Computed values

an extra Sn atom in amorphous HfO2 (Fermi level at mid-gap) was studied in PBEsol on r2SCAN geometries (remark: not checked against measurements; a learned potential made the glass), where its energetically favoured charge state equals 2 e.

Within r2SCAN+rVV10, vacancy-compensated Ti-doped Zn₀.₆₇Mg₀.₃₃O in the layered hexagonal phase, kept flat, with 4.17% Ti and 4.17% vacancies per cation site (relaxed lattice parameters and positions (zero stress), one Zn₂₈Mg₁₆Ti₂O₄₈ SQS, no configurational averaging) is found to have a Q_Bader(Zn), mean of 1.30 e, a Q_Bader(Mg), mean of 1.74 e, a Q_Bader(Ti), mean of 2.27 e and a Q_Bader(O), mean of -1.44 e.

Within r2SCAN+rVV10, the band of the Al-Cl stretch of Cl bonded to Al (mixed with the Zn-O stretch of O bonded to Al and two Zn; one mode per cell) at the reacting site after the step O-H* + O-AlCl2* → (O)2AlCl* + HCl (earlier: AlCl3 monomer binds at O-H and loses Cl as HCl) on InGaZnO₄ (amorphous, surface OH: 6.9 nm⁻²) (1.2 nm² supercell) (remark: one small patch, and a learned potential made the glass; other bonds also changed, which the equation doesn't show; the product may have lower forms; less sure, as it couples to atoms that were held) is found to have a relative contribution of the named vibration to the band of 42 %.

One impact of a neutral 50 eV Ar atom on (100)-oriented Si₀.₅Ge₀.₅ (2×1 surface reconstruction, termination of 1 Cl/dimer atom) (normal incidence, aimed 0.1 Å from the highest atom (Cl), path passing 0.10 Å from Cl 2.0 Å above the top and 0.75 Å from Ge at the top, slab at 0 K) was studied in r2SCAN molecular dynamics (remark: the slab is thin for this impact; one trajectory, not a mean), where its kinetic energy of all atoms neither sputtered nor reflected at the end of the run (633 fs) equals 7.07 eV, its ΔPE at the last time step (633 fs) equals 19.78 eV and its energy lost to the surrounding solid (modeled as damping) by the end of the simulation at 633 fs equals 21.71 eV.

An ordered monolayer of the sulfonic acid C6H6O3S (R-SO3H → RSO3* + ½ H2, R = phenyl) on bare Pt(111) (4.28 molecules per nm², 2 per cell) was studied in r2SCAN+rVV10 on rev-vdW-DF2 geometries (remark: not checked against measurements), where its WF of the uncoated surface equals 5.84 eV.

Within r2SCAN meta-GGA, the complex formed by interstitial N and interstitial N (Nᵢ–Nᵢ) in GaN (charge +1, C1 symmetry, local vibrational mode: the 7th highest of 7, in a phonon gap) is found to have a modal KE fraction on the other defect N of 0.18, a fractional contribution of one of the defect's two nitrogen atoms to the kinetic energy of the mode of 0.13, a normalised kinetic energy distribution (KED) weight of the Ga atom contributing more to the mode out of 2 nearby of 0.10, an E_kin(atom)/E_kin(mode) for N at 1.40 Å from the defect N (larger ratio of 2 such atoms) of 0.10, a mode localization by kinetic energy fraction on the more weakly participating of 2 N neighbors 1.40 Å from the defect's N of 0.07 and a mode kinetic energy fraction on the smaller contributor of 2 nearby Ga atoms of 0.07.

The band of the C-H stretch of CH3 bonded to N (the lower in wavenumber of 2 such; 2 modes per cell) at the reacting site before the step NMe2* → MeN=CH2* + H* (earlier: NMe2 is adsorbed alone) on bare Ru(0001) (1.0 nm² cell) was studied in r2SCAN+rVV10 (remark: such values missed their lab check in r2SCAN+rVV10), where its mean harmonic wavenumber weighted by IR intensity equals 2789 1/cm, its band position with Morse anharmonic correction equals 2624 1/cm and its harmonic frequency ω of the deuterated analog (D for H) equals 2029 1/cm.

An In atom (bonded to 6 O; 3.55 Å from the defect) at an O vacancy holding one H (charge -1; as H on metal; the missing O was bonded to 4 Zn; nearest metals Zn at 1.7 Å, Zn at 1.8 Å, Zn at 1.9 Å, Zn at 2.1 Å and Zn at 3.2 Å) in amorphous In-Zn oxide (In:Zn = 1:5) was studied in r2SCAN meta-GGA (remark: not checked against measurements; a learned potential made the glass; it may ionize in a larger cell; metals trap two of the electrons, and in HSE06 such forms are almost never as stable as charge +1; without the cell's charged background, about 0.2 eV higher per unit of positive charge; with the core hole its sign may differ), where its In 1s binding energy shift in the initial-state approximation, relative to the In mean in the pristine film equals -0.48 eV and its change in the atom's initial-state In 1s binding energy on introducing the defect equals 0.05 eV.

C replacing Si at the coincidence heterointerface of the tetragonal polymorph of WSi₂, (110) face, and the N-terminated (111) face of TiN (0.71 nm² of interface per solute atom, surface cell ratio 4:9, relative rotation 0.2°, residual TiN strain 1.2% / 0.4%) was studied in r2SCAN meta-GGA (remark: not checked against measurements; an idealized interface, with no sites tried inside the TiN), where its minimum segregation energy over all sites, relative to a substitutional site in bulk WSi₂ (negative if bound) equals -2.77 eV.

aqueous-phase scission of the Si-N linkage of the cluster SiH(OH)₂-NHSiH₃ (model for Si3N4) by HO₂⁻, keeping the anion's O-O bond unbroken (3 added explicit waters, c(etchant) = 1 mol/L, along the associative path) was studied in r2SCAN-D4/SMD//B3LYP-D4 (remark: this method missed its lab check), where its Gibbs free energy of the reactant complex relative to the separated reactants at 25 °C equals -17.9 kJ/mol, its Gibbs energy of activation Δ‡G for TS1 measured from the isolated reactants (formation of the Si-O bond, 25 °C) equals 16.9 kJ/mol, its relative free energy ΔG of the adduct IM1 at 25 °C (separated reactants taken as zero) equals 5.2 kJ/mol, its ΔG‡(TS2, H transfer) measured from the separated reactants at 25 °C equals 9.9 kJ/mol, its free energy of intermediate 2 (an adduct) with respect to the isolated reactants at 25 °C equals 1.5 kJ/mol and its free energy at 25 °C of the third activated complex (cleavage of the Si-N bond) with the separated reactants taken as zero equals 3.5 kJ/mol.

The complex formed by a C atom occupying an Al lattice site and a Zn atom occupying an Al lattice site (C_{Al}–Zn_{Al}) in alpha-Al₂O₃ [R-3c, rhombohedral] (charge +2, spin 1, about C1 symmetry, nucleus: O with 2 Al at 1.86 to 1.90 Å and 1 Zn at 1.96 Å, with the most spin) was studied in PBEsol on HSE06 geometries, where its isotropic ¹⁷O HFCC equals -13.1 MHz, its electron–nuclear dipolar coupling constant T for ¹⁷O (A∥ = A_iso + 2T) equals -39.9 MHz, its ¹⁷O C_Q equals -7.92 MHz and its spin density integrated over the atom's Voronoi cell equals 0.560 electrons.

the reaction IrCp(CO)2* → Ir(CO)2* + (Cp)* on Ir(211) precovered with 7.7 NH per nm² (1.82 nm² surface supercell) was studied in RPBE//rev-vdW-DF2 (remark: the barrier may be too high, as the path starts above the reactants' lowest state), where its reaction barrier measured from the adsorbed reactant equals 0.66 eV and its E_a,app (from the gas-phase reactant) equals 0.48 eV.

A Cl atom occupying a N lattice site (Cl_{N}) in zinc-blende BN (neutral, defect concentration 1 × 10²⁰ cm⁻³) was studied in PBEsol (partly with r2SCAN force constants) + T-matrix and Boltzmann transport (remark: the same calculation in r2SCAN missed its lab check; from a small supercell, whose images affect the defect strongly), where its mean phonon-defect scattering rate at 3 THz (force-constant perturbation only) equals 0.22 ns⁻¹, its mean phonon-defect scattering rate at 4 THz (force-constant perturbation only) equals 0.75 ns⁻¹, its mean phonon-defect scattering rate at 6 THz (force-constant perturbation only) equals 4.7 ns⁻¹, its mean phonon-defect scattering rate at 8 THz (force-constant perturbation only) equals 24 ns⁻¹, its mean phonon-defect scattering rate at 12 THz (force-constant perturbation only) equals 140 ns⁻¹ and its mean phonon-defect scattering rate at 16 THz (force-constant perturbation only) equals 160 ns⁻¹.

Within r2SCAN meta-GGA, C on O's site next to a vacancy of O in beta-Ga2O3 [C2/m] (on the O site with 3 Ga neighbours at a mean 1.91 Å and the O site with 4 Ga neighbours at a mean 2.01 Å, net spin 1 μB at charge -1 and 0 μB at charge -2, in a metastable form at charge -2) (remark: one charge is never the lowest (negative U); the host also self-traps holes; from an extrapolated curve; such barriers missed their lab check, and real ones can be far lower) is found to have a classical hole trapping barrier from configuration-coordinate potential energy curves, defect charge -2 before capture of 1.63 eV.

aqueous-phase Si–Si bond scission in the SiH(SiH₃)F-SiH₃ cluster model of Si through acid hydrolysis by H₃O⁺ (3 added explicit waters, c(etchant) = 1 mol/L, along the associative path) was studied in r2SCAN-D4/SMD//B3LYP-D4 (remark: this method missed its lab check; probably too high, as the hydronium must stay beside the bond), where its Gibbs free energy of the reactant complex relative to the separated reactants at 25 °C equals 37.1 kJ/mol, its Gibbs free energy of the intermediate (adduct) relative to the separated reactants at 25 °C equals 63.4 kJ/mol, its free energy of the second transition state (Si–Si bond breaking, 2 hydrogen transfers) with respect to the isolated reactants at 25 °C equals 150.2 kJ/mol and its Gibbs free energy of the product complex relative to the separated reactants at 25 °C equals -51.7 kJ/mol.

Within r2SCAN meta-GGA, an Au atom occupying an In lattice site (Au_{In}) in cubic InAl₃P₄ [P-43m, cubic] (alloy with an ordered atomic arrangement) is found to have a nearest-neighbour Au–P distance, charge state +1 of 2.45 Å, an off-center displacement of Au (charge state +1) of 0.01 Å, a nearest-neighbour Au–P distance, charge state -1 of 2.44 Å, an off-center displacement of Au (charge state -1) of 0.02 Å, a nearest-neighbour Au–P distance, charge state -2 of 2.44 Å and an off-center displacement of Au (charge state -2) of 0.01 Å.